DFT results

r²SCAN with spin-orbit coupling gives CuAu-type silver indium sulfide a proportion of Rashba-type spin texture at the CB edge calculated with r²SCAN of 0.00 %, a fraction of the CBM spin texture along a single axis (r2SCAN) of 50 %, an overall single-axis fraction of the CBM spin texture (r2SCAN) of 50 % and a valley splitting energy at the top of the valence band with the r2SCAN meta-GGA of 0.000 meV.